DFT results

The bound B–vacancy pair, with the vacancy on the V site, in trigonal divanadium nitride (V2N) [#162] (B adjacent to 1 N) was studied in r2SCAN meta-GGA, where its partial charge on boron from Bader analysis equals -0.27 e and its Bader atomic volume of boron equals 9.2 Å³. An added B atom (bonded to 1 O at 1.37 Å and 4 Mo at 2.17 to 2.58 Å; 1.2 Å outside the electrode's outer plane) at interstitial B (1.2 Å outside the electrode's outer plane) in a stack of Mo(110)–amorphous Al2O3–Mo(110) junction with O added at an areal density of 6.2 nm⁻² was studied in r2SCAN meta-GGA (remark: one small model of the interface; the stack has a lower, rebuilt form; includes a wider rearrangement of the stack; atoms move off their sites), where its ground-state QTAIM charge of B equals 0.36 e. Within r2SCAN meta-GGA, the Va_{B}–Si_{B} pair in c-boron nitride (defect charge of -2) is found to have a B Bader charge averaged over 4 atoms located 3.3 Å from the center of the defect of 2.20 e and a QTAIM charge of a single B atom 3.7 Å away from the defect centre of 2.20 e. an extra B atom in amorphous W39Si23N38 (relaxed from the largest voids, mean over sites) was studied in r2SCAN meta-GGA (remark: a learned potential made the glass), where its QB(B) at the TS of the lowest-Ea hop equals 0.54 e, its Bader volume of B at the saddle point of the lowest-barrier hop equals 7.6 Å³, its magnetic moment of B at the saddle point of the jump with the lowest migration barrier equals 0 μ_B and its nearest-neighbour distance of B at the saddle point of the lowest-barrier hop equals 1.44 Å. Within r2SCAN meta-GGA, the Ca_{Ga}–B_{Ga} pair in gallium nitride (GaN) (charge -1, atom: B with 3 N at 1.46 to 1.56 Å, part of the defect) is found to have a B Bader charge q (ground state) of 2.18 e. Within r2SCAN meta-GGA, B diffusing interstitially in tetragonal Ru2Al3 [#139] (top of the in-plane migration barrier, (001) plane, B in a 2Ru+3Al environment, host Al off-lattice) is found to have a partial charge on boron from Bader analysis of -0.60 e and a Bader atomic volume of boron of 9.7 Å³. an B atom occupying an Ni site in amorphous Ni50Ta50 (mean across local environments, one per site) was studied in r2SCAN meta-GGA (remark: a learned potential made the glass), where its Bader partial charge of boron equals -1.03 e, its V_Bader(B) equals 10.7 Å³, its magnetic moment of B equals 0 μ_B and its minimum interatomic distance to B equals 2.12 Å. A B atom (bonded to 3 Cl, and to O of the surface) of intact adsorbed BCl3 on clean m-HfO2(001) (θ = 0.95 nm⁻²) was studied in r2SCAN on r2SCAN+rVV10 geometries (remark: the surface is metastable, as it has a lower form; at best metastable, as a reacted form is lower; a bond of the surface opens), where its ground-state QTAIM charge of B equals 2.12 e, its Bader charge of B with the core hole (hole charge included) equals 1.08 e and its adsorbate's uptake of Bader electrons in response to core ionisation (overstates the charge transfer) equals 0.52.